Calculated properties

Q: What does rev-vdW-DF2 give for NO* → N* + O* on Co(0001) (remark: not checked against measurements)?
A: The reaction energy (each species adsorbed separately) is -1.62 eV.

Task: estimate the r2SCAN + a Boltzmann size-effect model result for LaPt [Cmcm] ((101) top surface, current along [10-1], single crystal with fully diffuse surfaces) (remark: not checked against measurements; its bulk resistivity comes from a calculation that missed its lab check).
Answer: thin-film resistivity at 295 K (5 nm thick) 28.6 μΩ cm, thin-film resistivity at 295 K (10 nm thick) 22.4 μΩ cm and thin-film resistivity at 295 K (20 nm thick) 19.2 μΩ cm

Task: estimate the optB88-vdW//r2SCAN+rVV10 result for the reaction [C6H6N]* + W(CO)6 → [C6H6N]W(CO)5* + CO at a full inhibitor layer of aniline (bound by aniline + OH* → C6H6N* + H2O; 4.5 per nm²), less one molecule per cell, on a-Al₂O₃ with a surface OH coverage of 7.2 per nm² (in-plane cell area 1.11 nm²) (remark: not checked against measurements; one patch of a glass that a learned potential made; the slab has a lower form).
Answer: transition-state energy (relative to the separated reactants) 1.20 eV, activation barrier (from the adsorbed state) 1.83 eV, reaction energy (from the separated reactants to the adsorbed products) 0.47 eV and reaction energy (from the separated reactants to the separated products) 0.48 eV

Task: estimate the PBE0-D3(BJ) result for the gas-phase reaction Mg(OMe)2 + H2O → Mg(OH)(OMe) + MeOH (remark: not checked against measurements; the saddle lies below the separated products; the reactants first form a complex; the barrier from the reactants' complex may be much higher).
Answer: activation enthalpy at 298 K (one step, from separated reactants) -87.7 kJ/mol and activation entropy at 298 K and 1 bar (one step, from separated reactants) -132 J/(mol K)

Q: What does rev-vdW-DF2 give for Bi_5 cluster on monolayer WSe₂ (most stable structure located, not reacted with the substrate) (remark: the same calculation in r2SCAN+rVV10 missed its lab check)?
A: The binding energy per atom against isolated adatoms (positive if bound) is 1.94 eV, the energy to detach one atom as an isolated adatom is 1.44 eV, the binding energy per atom against free atoms (positive if bound) is 2.28 eV and the energy to split into adsorbed clusters of 3 and 2 atoms is 2.14 eV.

Q: What does HSE06 + transition-state theory with a kT/h prefactor give for regular Ga-O bonding site near the all-amorphous interface of Al₂O₃ on InGaZnO₄ (2.3 Å into the amorphous InGaZnO4 from interface 1, total charge 0, reaction: among the atoms of Ga-O + HF, a step that breaks Ga-O and O-H and forms O-H) (remark: one path at one site in one model; a more direct path may be much lower; not checked against measurements)?
A: The log10 of the zero-point-corrected forward rate per second (at 125 °C) is 8.7, the log10 of the zero-point-corrected forward rate per second (at 400 °C) is 10.6, the log10 of the zero-point-corrected reverse rate per second (at 125 °C) is 5.6 and the log10 of the zero-point-corrected reverse rate per second (at 400 °C) is 8.8.

Task: estimate the LAK on r2SCAN geometries result for an In atom (neighbours O at 2.08, 2.08, 2.18, 2.18 and 2.55 Å; nearest metal Zn at 3.18 Å; 4.01 Å from the defect) at an O vacancy (charge +1; the missing O was bonded to 3 In and 1 Ga; nearest metals In at 1.9 Å, In at 2.0 Å, Ga at 2.4 Å, In at 2.8 Å and Zn at 3.3 Å) in amorphous mixed oxide of indium, gallium and zinc in the atomic proportions 2:1:1 (remark: a learned potential made the glass; it may ionize in a larger cell; this form is never the stable one in HSE06).
Answer: net s spin on the atom (in its PAW sphere) 0.003 electrons, net p spin on the atom (in its PAW sphere) 0.001 electrons and net d spin on the atom (in its PAW sphere) 0.000 electrons

Task: estimate the rev-vdW-DF2 result for the reaction Si3H8* + Cl* → SiH3SiH2SiH2* + HCl* on Mo/Si-terminated tetragonal MoSi2(110).
Answer: Si-H distance in the transition state (breaking bond) 2.13 Å, H-Cl distance in the transition state (forming bond) 1.44 Å, magnitude of the transition state's imaginary frequency (rigid slab) 135 cm-1, net Bader charge on the adsorbate in the transition state -0.84 e and zero-point correction to the forward barrier -0.11 eV

Task: estimate the optB86b-vdW result for an antiparallel bilayer of HfS2 in AbC AcB stacking (under a vertical pressure of 2 GPa, sites lettered from the bottom, anions in capitals) (remark: not checked against measurements).
Answer: valence band maximum relative to the vacuum above -6.418 eV and conduction band minimum relative to the vacuum above -5.302 eV

Q: What does DD-RSH-CAM + a hydrogenic model with r2SCAN's band mass give for a substitutional Er impurity at the Ge site in alpha-germanium(II) telluride (remark: spin-orbit coupling matters here, and is left out; this method missed its lab check; 4f levels left out)?
A: The transition level above valence band (+1/0) is 0.55 eV and the transition level below conduction band (+1/0) is 0.00 eV.

Task: estimate the r2SCAN+rVV10 in VASP result for CH₂F₂ adsorbed on α-cristobalite SiO₂(101) with a mixed termination of 2.4 trimethylsiloxy and 2.4 OH nm⁻² (non-dissociative adsorption, θ = 0.61 nm⁻²) (remark: not checked against measurements; one of several forms of this termination).
Answer: adsorption energy (negative if bound) -0.47 eV

Task: estimate the LDA on r2SCAN+rVV10 geometries result for a free-standing (001) slab of polar orthorhombic (Pca21) Hf₀.₅Zr₀.₅O₂ with 6 cation layers (polar axis c, Hf and Zr in alternate planes, 1×2 cell, with 2 × (OH⁻ added on the positive face and H⁺ added on the negative face), doped with 1 Si for Hf per 53 Å² cell, dopants in the outermost cation layer at the polarization's positive face) (remark: not checked against measurements).
Answer: solution energy (taking up α-cristobalite and giving off monoclinic HfO2) -0.138 eV per Si